compound; case; theory; remark; result
monoclinic Cu2GeSe3(010) covered by tetragonal BaSrTi2O6(100) [perovskite (110)]; -; r²SCAN+rVV10 with HSE06 band edges; -; "valence offset (film less substrate) -2.54 eV; conduction offset (film less substrate) 0.28 eV"
Ga-doped CoSi2/Si(001) interface with a half-filled Co plane (Ga on Si site); areal density 0.84 × 10¹⁴ cm⁻²; r2SCAN; "an idealized interface; this method failed its lab check"; shift of the electron barrier (doped less clean) 0.01 eV
AlAs0.875P0.125/Ge interface on a (110) Ge substrate; -; HSE06 + spin-orbit coupling; -; "hole barrier from the first layer into the second -1.310 eV; calculated first layer's gap 1.987 eV; calculated second layer's gap 0.716 eV"
spinel-structured MgAl2O4(001) covered by Au(001); -; r²SCAN+rVV10 with HSE06 band edges; -; electron barrier 3.35 eV